Relaxed structures from a DFT study of these cases:
- off-center O on Al's site in RuAl (Pm-3m)
- interstitial O in RuAl (Pm-3m)
- interstitial O next to a vacancy of Ru in RuAl (Pm-3m)
- the rearranged defect that replaces one Al with O in RuAl (Pm-3m)

They can include metastable forms and reference structures, such as a clean host or a free molecule. Learned potentials proposed many of the starting structures, and made any amorphous part.

A periodic cell (Al108ORu107), relaxed in r2SCAN:
216
Lattice="8.9509 8.9509 8.9509 -8.9509 8.9509 -8.9509 -8.9509 -8.9509 8.9509" pbc="T T T"
Al -7.449 7.443 -7.416
Ru -5.957 5.959 -5.951
Ru -5.976 8.953 -5.968
Ru -8.928 5.96 -5.944
Al -10.44 4.469 -4.459
Al -7.453 4.466 -4.46
Al -4.476 4.475 -4.475
Al -7.441 7.452 -4.454
Al -4.475 7.465 -4.472
Al -4.479 10.436 -4.478
Ru -11.938 2.977 -2.976
Ru -8.951 2.975 -2.974
Ru -5.969 2.984 -2.981
Ru -8.946 5.962 -2.97
Ru -5.958 5.964 -2.974
Ru -2.982 5.966 -2.984
Ru -5.96 8.953 -2.971
Ru -2.98 8.952 -2.981
Al -7.453 1.482 -1.483
Al -10.445 4.47 -1.488
Al -7.457 4.473 -1.488
Al -4.468 4.468 -1.483
Al -1.5 4.464 -1.494
Al -7.457 7.462 -1.488
Al -4.469 7.459 -1.488
Al -1.491 7.457 -1.486
Al -4.466 10.452 -1.485
Al -1.491 10.451 -1.487
Ru -8.951 -0.001 0
Ru -3.042 0.02 0
Ru -2.978 2.949 0
Ru -11.938 2.978 0
Ru -8.951 2.98 0
Ru -5.971 2.987 0
Ru -0.013 2.952 0
Ru -8.951 5.965 0
Ru -5.964 5.967 0
Ru -2.981 5.96 0
Ru -0.006 5.955 0
Ru -5.959 8.953 0
Ru -2.982 8.958 0
Ru -0.001 8.951 0
Ru -2.978 11.969 0
Ru -0.005 11.96 0
Al -4.488 -1.497 1.546
Al -13.436 1.487 1.491
Al -10.447 1.484 1.486
Al -7.453 1.482 1.483
Al -4.487 1.501 1.512
Al -1.508 1.502 1.535
Al 1.495 1.495 1.502
Al -10.445 4.47 1.488
Al -7.457 4.473 1.488
Al -4.468 4.468 1.483
Al -1.5 4.464 1.494
Al 1.487 4.466 1.491
Al -7.457 7.462 1.488
Al -4.469 7.459 1.488
Al -1.491 7.457 1.486
Al 1.484 7.455 1.486
Al 1.482 10.449 1.483
Al -4.466 10.452 1.485
Al -1.491 10.451 1.487
Al -1.497 13.414 1.546
Al 1.501 13.415 1.512
Al -1.471 -1.471 1.783
Ru -11.936 -2.982 2.984
Ru -8.95 -2.98 2.981
Ru -5.974 -2.987 2.998
Ru -2.994 -2.994 3.018
Ru -11.936 -0.004 2.981
Ru -8.951 -0.004 2.982
Ru -5.976 0.002 2.997
Ru -2.991 0.023 3.007
Ru 0.032 0.032 3.029
Ru -11.938 2.977 2.976
Ru -8.951 2.975 2.974
Ru -5.969 2.984 2.981
Ru -2.992 2.994 2.999
Ru 0.002 2.975 2.983
Ru -8.946 5.962 2.97
Ru -5.958 5.964 2.974
Ru -2.982 5.966 2.984
Ru -0.004 5.966 2.981
Ru 2.977 5.963 2.976
Ru -5.96 8.953 2.971
Ru -2.98 8.952 2.981
Ru -0.004 8.951 2.982
Ru 2.975 8.951 2.974
Ru -2.987 11.928 2.998
Ru 0.002 11.926 2.997
Al -7.466 -4.479 4.478
Al -4.482 -4.482 4.489
Al -10.443 -1.492 4.475
Al -7.464 -1.493 4.484
Al -4.482 -1.489 4.492
Al -1.494 -1.494 4.522
Al -10.444 1.487 4.467
Al -7.46 1.49 4.475
Al -4.485 1.498 4.491
Al -1.499 1.509 4.497
Al 1.516 1.516 4.5
Al -10.44 4.469 4.459
Al -7.453 4.466 4.46
Al -4.476 4.475 4.475
Al -1.486 4.476 4.479
Al 1.485 4.472 4.473
Al -7.441 7.452 4.454
Al -4.475 7.465 4.472
Al -1.492 7.458 4.475
Al 1.487 7.458 4.467
Al -4.479 10.436 4.478
Al -1.493 10.438 4.484
Al 1.49 10.441 4.475
Ru -8.928 5.96 5.944
Ru -5.964 -5.964 5.967
Ru -8.955 -2.985 5.97
Ru -5.974 -2.987 5.975
Ru -2.99 -2.99 5.981
Ru -8.955 0 5.969
Ru -5.975 0 5.977
Ru -2.989 0.005 5.981
Ru 0.006 0.006 5.981
Ru -11.938 2.977 5.953
Ru -8.949 2.975 5.954
Ru -5.967 2.982 5.97
Ru -2.986 2.992 5.977
Ru 0.002 2.991 5.98
Ru 2.99 2.99 5.975
Ru -5.957 5.959 5.951
Ru -2.985 5.969 5.967
Ru 0.001 5.971 5.97
Ru 2.977 5.964 5.953
Ru -2.985 8.947 5.97
Ru 0 8.947 5.969
Ru -5.976 8.953 5.968
Ru 2.975 8.953 5.954
Al -10.447 4.463 7.405
Al -7.45 4.464 7.439
Al 4.484 4.484 7.447
Al -7.449 7.443 7.416
Al 4.463 7.454 7.405
Al 4.464 10.452 7.439
Al -7.464 -4.485 7.46
Al -4.482 -4.482 7.47
Al -7.467 -1.496 7.465
Al -4.481 -1.494 7.463
Al -1.49 -1.49 7.46
Al -7.469 1.498 7.467
Al -4.478 1.493 7.463
Al -1.489 1.494 7.462
Al 1.495 1.495 7.465
Al -4.483 4.483 7.468
Al -1.492 4.482 7.463
Al 1.501 4.485 7.466
Al -4.487 7.451 7.457
Al -1.494 7.46 7.465
Al 1.5 7.459 7.464
Al -4.485 10.438 7.46
Al -1.496 10.435 7.465
Ru -5.985 -5.985 8.951
Ru -5.973 -2.987 8.951
Ru -2.985 -2.985 8.951
Ru -5.971 0 8.951
Ru -2.986 0 8.951
Ru 0.002 0.002 8.951
Ru -5.963 2.98 8.951
Ru -2.984 2.987 8.951
Ru 0.002 2.991 8.951
Ru 2.989 2.989 8.951
Ru -8.931 5.909 8.951
Ru -6.002 5.973 8.951
Ru -2.99 5.97 8.951
Ru 0.007 5.969 8.951
Ru 3.018 5.972 8.951
Ru 5.984 5.984 8.951
O 7.499 7.499 8.951
Ru -5.999 8.938 8.951
Ru -2.996 8.944 8.951
Ru 3.009 8.946 8.951
Al -4.482 -4.482 10.432
Al -4.481 -1.494 10.439
Al -1.49 -1.49 10.441
Al -4.478 1.493 10.439
Al -1.489 1.494 10.439
Al 1.495 1.495 10.436
Al -4.483 4.483 10.434
Al -1.492 4.482 10.439
Al 1.501 4.485 10.436
Al -4.487 7.451 10.445
Al -1.494 7.46 10.437
Al 1.5 7.459 10.438
Al 4.484 4.484 10.455
Ru -5.964 -5.964 11.935
Ru -2.99 -2.99 11.921
Ru -2.989 0.005 11.921
Ru 0.006 0.006 11.921
Ru -5.967 2.982 11.932
Ru -2.986 2.992 11.925
Ru 0.002 2.991 11.922
Ru 2.99 2.99 11.927
Al -4.482 -4.482 13.412
Al -4.482 -1.489 13.41
Al -1.494 -1.494 13.38
Al -4.485 1.498 13.411
Al -1.499 1.509 13.405
Al 1.516 1.516 13.401
Al -1.486 4.476 13.423
Ru -2.994 -2.994 14.883
Ru -2.991 0.023 14.895
Ru 0.032 0.032 14.873
Ru -2.992 2.994 14.902
Ru 0.002 2.975 14.919
Al -1.471 -1.471 16.119
Al -1.508 1.502 16.367
Al 1.495 1.495 16.4

A periodic cell (Al107ORu108, net moment 2.2 μB), relaxed in r2SCAN:
216
Lattice="8.9509 8.9509 8.9509 -8.9509 8.9509 -8.9509 -8.9509 -8.9509 8.9509" pbc="T T T"
Ru -8.879 8.96 -8.879
Ru -11.937 5.961 -5.962
Ru -8.961 5.956 -5.957
Ru -5.957 5.956 -5.957
Ru -8.879 8.96 -6.039
Ru -6.039 8.96 -6.039
Ru -5.973 11.887 -5.973
Al -7.459 4.47 -4.469
Al -7.459 7.436 -4.469
Al -10.427 7.468 -4.492
Al -4.492 7.468 -4.492
Al -4.487 10.415 -4.487
Al -7.459 10.418 -4.439
Ru -14.913 2.984 -2.955
Ru -11.941 2.98 -2.978
Ru -8.952 2.981 -2.977
Ru -5.966 2.981 -2.977
Ru -2.978 2.98 -2.978
Ru -11.932 5.967 -2.987
Ru -8.957 5.961 -2.982
Ru -5.962 5.961 -2.982
Ru -2.987 5.967 -2.987
Ru -8.951 8.937 -2.99
Ru -5.967 8.937 -2.99
Ru -2.991 8.952 -2.991
Ru -5.962 11.935 -3.012
Ru -2.99 11.931 -2.99
Ru -2.981 14.918 -2.981
Al -10.451 1.493 -1.484
Al -7.459 1.491 -1.483
Al -4.467 1.493 -1.484
Al -10.449 4.471 -1.486
Al -7.459 4.473 -1.488
Al -4.469 4.471 -1.486
Al -1.484 4.48 -1.484
Al -7.459 7.451 -1.492
Al -4.476 7.458 -1.492
Al -1.503 7.473 -1.503
Al -4.484 10.444 -1.5
Al -1.496 10.446 -1.496
Al -1.498 13.415 -1.498
Al -1.476 16.418 -1.476
Ru -8.957 0.001 0.004
Ru -5.961 0.001 0.004
Ru -14.924 2.936 0.006
Ru 0.006 2.936 0.006
Ru -11.963 2.984 -0.005
Ru -8.958 2.982 0.002
Ru -5.96 2.982 0.002
Ru -2.955 2.984 -0.005
Ru -8.952 5.964 0.003
Ru -5.966 5.964 0.003
Ru -2.986 5.975 -0.001
Ru -0.016 5.992 -0.016
Ru -8.947 8.952 -0.006
Ru -5.971 8.952 -0.006
Ru -2.99 8.957 -0.002
Ru -0.005 8.958 -0.005
Ru -2.99 11.932 -0.001
Ru -0.002 11.937 -0.002
Ru -2.986 14.912 -0.006
Ru -0.01 14.907 -0.01
Ru -14.99 0.01 0.072
Al -7.459 -1.489 1.492
Al -13.39 1.468 1.492
Al -10.456 1.495 1.492
Al -7.459 1.491 1.492
Al -4.462 1.495 1.492
Al -1.528 1.468 1.492
O 1.492 2.92 1.492
Al -10.453 4.469 1.492
Al -7.459 4.469 1.492
Al -4.465 4.469 1.492
Al -1.496 4.501 1.492
Al 1.492 4.735 1.492
Al -7.459 7.462 1.492
Al -4.48 7.466 1.492
Al -1.499 7.472 1.492
Al 1.492 7.495 1.492
Al -4.484 10.442 1.492
Al -1.494 10.445 1.492
Al 1.492 10.445 1.492
Al -1.498 13.421 1.492
Al 1.492 13.424 1.492
Al 1.492 16.316 1.492
Al -1.498 16.387 1.492
Ru -11.933 -2.99 2.989
Ru -11.94 -0.014 2.984
Ru -8.957 0.001 2.98
Ru -5.961 0.001 2.98
Ru -2.978 -0.014 2.984
Ru 0.006 2.936 2.978
Ru -11.963 2.984 2.988
Ru -8.958 2.982 2.982
Ru -5.96 2.982 2.982
Ru -2.955 2.984 2.988
Ru -8.952 5.964 2.98
Ru -5.966 5.964 2.98
Ru -2.986 5.975 2.985
Ru -0.016 5.992 3
Ru 3 5.992 3
Ru -8.947 8.952 2.99
Ru -5.971 8.952 2.99
Ru -2.99 8.957 2.985
Ru -0.005 8.958 2.989
Ru 2.989 8.958 2.989
Ru -2.99 11.932 2.985
Ru -0.002 11.937 2.985
Ru 2.985 11.937 2.985
Al -10.437 -4.48 4.482
Al -7.459 -4.482 4.486
Al -4.481 -4.48 4.482
Al -10.443 -1.493 4.475
Al -7.459 -1.485 4.471
Al -4.475 -1.493 4.475
Al -10.451 1.493 4.467
Al -7.459 1.491 4.467
Al -4.467 1.493 4.467
Al -1.48 1.464 4.463
Al -10.449 4.471 4.47
Al -7.459 4.473 4.472
Al -4.469 4.471 4.47
Al -1.484 4.48 4.468
Al 1.492 4.501 4.479
Al 4.468 4.48 4.468
Al -7.459 7.451 4.476
Al -4.476 7.458 4.476
Al -1.503 7.473 4.487
Al 1.492 7.472 4.483
Al 4.487 7.473 4.487
Al -4.484 10.444 4.484
Al -1.496 10.446 4.48
Al 1.492 10.445 4.477
Al 4.48 10.446 4.48
Al -1.498 13.415 4.482
Al 4.482 13.415 4.482
Ru -0.005 2.984 5.939
Ru -8.956 -5.967 5.996
Ru -8.952 -2.976 5.965
Ru -5.966 -2.976 5.965
Ru -8.953 0.006 5.961
Ru -5.966 0.006 5.961
Ru -2.977 0.001 5.96
Ru -8.952 2.981 5.961
Ru -5.966 2.981 5.961
Ru -2.978 2.98 5.961
Ru -8.957 5.961 5.965
Ru -5.962 5.961 5.965
Ru -2.987 5.967 5.97
Ru -0.001 5.975 5.97
Ru 2.985 5.975 5.97
Ru -8.951 8.937 5.973
Ru -5.967 8.937 5.973
Ru -2.991 8.952 5.974
Ru -0.002 8.957 5.973
Ru 2.985 8.957 5.973
Ru 5.974 8.952 5.974
Al -4.464 -1.478 7.447
Al 1.492 1.495 7.446
Al 1.492 4.469 7.449
Al -7.459 10.418 7.423
Al -7.459 -4.45 7.455
Al -4.483 -4.47 7.467
Al -7.459 -1.479 7.452
Al -1.491 -1.493 7.459
Al -7.459 1.494 7.457
Al -4.471 1.495 7.455
Al -1.484 1.493 7.451
Al -7.459 4.47 7.453
Al -4.469 4.464 7.453
Al -1.486 4.471 7.453
Al 4.47 4.471 7.453
Al -7.459 7.436 7.453
Al -4.492 7.468 7.475
Al -1.492 7.458 7.459
Al 1.492 7.466 7.464
Al 4.476 7.458 7.459
Al -4.487 10.415 7.471
Al 7.471 10.415 7.471
Ru -5.951 -2.959 8.935
Ru -2.981 -2.976 8.949
Ru -5.962 0.007 8.946
Ru -2.978 0.006 8.949
Ru -5.966 2.986 8.949
Ru -2.977 2.981 8.95
Ru 0.002 2.982 8.944
Ru 2.982 2.982 8.944
Ru -5.957 5.956 8.941
Ru -2.982 5.961 8.945
Ru 0.003 5.964 8.95
Ru 2.98 5.964 8.95
Ru -2.99 8.937 8.95
Ru 5.973 8.937 8.95
Al -4.471 -4.45 10.443
Al -4.468 -1.479 10.443
Al -1.487 -1.485 10.443
Al -4.474 1.494 10.443
Al -1.483 1.491 10.443
Al 1.492 1.491 10.443
Al -4.469 4.47 10.443
Al -1.488 4.473 10.443
Al 1.492 4.469 10.443
Al 4.472 4.473 10.443
Al -4.469 7.436 10.443
Al -1.492 7.451 10.443
Al 4.476 7.451 10.443
Ru -2.981 -2.976 11.936
Ru -2.978 0.006 11.936
Ru -2.977 2.981 11.936
Ru 0.002 2.982 11.942
Ru 2.982 2.982 11.942
Ru 0.003 5.964 11.936
Ru 2.98 5.964 11.936
Al -1.491 -1.493 13.426
Al -1.484 1.493 13.435
Al 1.492 1.495 13.439

A periodic cell (Al107ORu108, net moment 1.7 μB), relaxed in r2SCAN:
216
Lattice="8.9509 8.9509 8.9509 -8.9509 8.9509 -8.9509 -8.9509 -8.9509 8.9509" pbc="T T T"
Al -7.459 7.461 -7.427
Ru -8.958 5.972 -5.952
Ru -8.957 8.941 -5.955
Ru -5.957 11.94 -5.955
Ru -5.988 5.972 -5.943
Ru -5.993 8.977 -5.913
Al -10.438 4.477 -4.477
Al -7.466 4.47 -4.462
Al -4.481 4.47 -4.459
Al -7.478 7.447 -4.442
Al -4.456 7.44 -4.41
Al -4.463 10.461 -4.442
Ru -14.918 2.973 -2.965
Ru -8.949 2.984 -2.98
Ru -5.969 2.975 -2.974
Ru -8.958 5.96 -2.967
Ru -5.973 5.959 -2.965
Ru -2.976 5.959 -2.968
Ru -5.971 8.954 -2.97
Ru -2.975 8.957 -2.965
Ru -2.976 11.942 -2.967
Al -16.396 1.478 -1.475
Al -7.466 1.482 -1.483
Al -4.472 1.484 -1.485
Al -13.401 4.487 -1.512
Al -10.452 4.466 -1.48
Al -7.459 4.47 -1.483
Al -4.474 4.47 -1.485
Al -1.498 4.481 -1.496
Al -7.462 7.46 -1.485
Al -4.476 7.459 -1.486
Al -1.486 7.458 -1.485
Al -4.477 10.445 -1.485
Al -1.486 10.443 -1.483
Al -1.483 13.436 -1.48
Ru -11.873 0.014 0.001
Ru -8.977 -0.003 0.002
Ru -5.97 -0.001 0.002
Ru -14.904 2.968 0.002
Ru -11.957 2.953 -0.001
Ru -8.951 2.987 0.002
Ru -5.966 2.977 0.002
Ru -2.973 2.979 -0.003
Ru -11.933 5.966 0.002
Ru -8.954 5.965 0.003
Ru -5.967 5.964 0.005
Ru -2.983 5.966 0.004
Ru -5.968 8.952 0.005
Ru -2.98 8.951 0.005
Ru -2.981 11.938 0.003
Ru -0.003 11.935 0.002
Ru -2.982 14.917 0.002
Ru -16.319 1.401 1.415
Al -10.43 -1.497 1.549
Al -13.428 1.491 1.524
Al -10.437 1.503 1.512
Al -7.466 1.484 1.486
Al -4.468 1.486 1.489
Al -1.494 1.48 1.486
Al -13.409 4.479 1.499
Al -10.455 4.464 1.486
Al -7.461 4.471 1.49
Al -4.47 4.466 1.49
Al -1.483 4.466 1.487
Al -7.462 7.46 1.492
Al -4.476 7.46 1.494
Al -1.483 7.453 1.49
Al -4.476 10.445 1.492
Al -1.488 10.444 1.49
Al -1.48 13.439 1.486
Al 1.48 13.421 1.512
Al -1.496 16.393 1.499
Al -13.436 -1.483 1.781
Ru 0.055 2.929 2.925
Ru -11.918 -3 3.021
Ru -8.944 -2.988 3
Ru -5.97 -2.982 2.983
Ru -11.939 0.021 3.008
Ru -8.946 0.003 2.997
Ru -5.967 -0.003 2.981
Ru -2.976 -0.009 2.985
Ru -11.94 2.991 2.999
Ru -8.952 2.983 2.982
Ru -5.965 2.975 2.975
Ru -2.966 2.976 2.977
Ru 0.007 5.949 2.977
Ru -8.961 5.963 2.975
Ru -5.971 5.96 2.971
Ru -2.975 5.958 2.971
Ru 0.009 8.948 2.975
Ru -5.973 8.957 2.974
Ru -2.976 8.955 2.971
Ru -2.979 11.944 2.975
Ru 0 11.936 2.982
Ru 2.98 11.93 2.997
Al -4.471 7.454 4.429
Al -10.431 -4.487 4.495
Al -7.453 -4.484 4.485
Al -4.484 -4.479 4.477
Al -10.438 -1.486 4.492
Al -7.454 -1.489 4.481
Al -4.476 -1.491 4.476
Al -1.505 -1.503 4.493
Al -10.437 1.499 4.489
Al -7.458 1.491 4.475
Al -4.471 1.488 4.465
Al -1.485 1.491 4.471
Al 1.477 1.506 4.508
Al -10.444 4.471 4.474
Al -7.465 4.464 4.459
Al -4.475 4.465 4.458
Al -1.478 4.462 4.457
Al 1.493 4.469 4.471
Al 4.487 4.488 4.493
Al -7.479 7.451 4.456
Al -1.482 7.458 4.458
Al 1.496 7.454 4.465
Al 4.474 7.46 4.476
Al -1.48 10.449 4.459
Al 1.493 10.441 4.475
Al 4.473 10.437 4.481
Al -4.468 10.463 4.456
Ru -5.988 5.957 5.943
Ru -2.97 5.953 5.932
Ru -5.997 8.981 5.918
Ru -2.974 8.972 5.943
Ru -8.95 -5.968 5.984
Ru -8.944 -2.982 5.971
Ru -5.964 -2.98 5.967
Ru -2.982 -2.983 5.966
Ru -8.942 0.002 5.977
Ru -5.963 0.003 5.97
Ru -2.987 0.004 5.972
Ru -0.008 -0.002 5.974
Ru -8.951 2.981 5.971
Ru -5.969 2.975 5.955
Ru -2.978 2.976 5.953
Ru -0.005 2.988 5.962
Ru 2.985 2.992 5.974
Ru -8.959 5.957 5.952
Ru 0.008 5.961 5.953
Ru 2.98 5.971 5.972
Ru 5.966 5.966 5.966
Ru 2.981 8.947 5.97
Ru 5.964 8.948 5.967
Ru -8.941 8.951 5.985
Ru 0.008 8.953 5.955
Ru -2.973 11.943 5.952
Ru 5.965 11.927 5.971
Al -4.494 7.478 7.167
Al -7.469 4.467 7.444
Al -4.469 4.461 7.405
Al -1.497 4.481 7.447
Al -10.454 7.434 7.439
Al -7.462 7.439 7.416
Al -1.477 7.453 7.405
Al -4.456 10.446 7.416
Al -1.483 10.453 7.444
Al -7.456 -4.471 7.454
Al -7.451 -1.495 7.466
Al -4.474 -1.491 7.465
Al -1.497 -1.49 7.466
Al -7.45 1.499 7.468
Al -4.476 1.501 7.466
Al -1.497 1.501 7.465
Al 1.487 1.497 7.465
Al 1.482 4.481 7.465
Al 4.474 4.481 7.466
Al 1.482 7.46 7.466
Al 4.475 7.458 7.465
Al 7.455 10.439 7.454
Ru -8.944 -5.974 8.942
Ru -8.946 -2.994 8.947
Ru -5.957 -2.997 8.949
Ru -8.92 5.99 8.95
O -4.52 7.503 8.95
Ru 5.981 8.941 8.949
Ru -8.945 -0.001 8.953
Ru -5.966 0.003 8.953
Ru -2.984 0.009 8.952
Ru -0.004 0.002 8.953
Ru -5.964 3.01 8.953
Ru -2.988 3.017 8.952
Ru -0.003 2.987 8.95
Ru 2.981 2.988 8.953
Ru -5.982 5.905 8.952
Ru -3.001 5.984 8.951
Ru -0.034 5.971 8.952
Ru 2.974 5.968 8.952
Ru -8.935 8.936 8.953
Al -7.447 -4.473 10.437
Al -7.453 -1.499 10.44
Al -4.474 -1.493 10.439
Al -1.495 -1.488 10.439
Al -7.451 1.499 10.437
Al -4.474 1.501 10.44
Al -1.5 1.501 10.437
Al 1.487 1.496 10.44
Al 1.483 4.484 10.437
Al 4.472 4.479 10.439
Al 1.482 7.458 10.44
Al 4.477 7.458 10.439
Al -4.47 4.463 10.5
Al -1.498 4.482 10.454
Ru -5.959 -2.991 11.936
Ru -2.978 -2.978 11.937
Ru -5.964 -0.001 11.931
Ru -2.985 0.003 11.934
Ru -0.007 0.003 11.928
Ru -0.006 2.99 11.932
Ru 2.981 2.99 11.928
Ru 5.962 5.962 11.937
Ru -2.979 2.976 11.951
Al -1.488 -1.483 13.428
Al -1.483 1.486 13.436
Al 1.467 1.517 13.407
